Simulation summary

compound & space group & method & computed energy gap for one spin direction [eV] \\
\hline
CdF$_8$Rb$_5$ & I$\bar{4}$ & HSE06 & 7.14 \\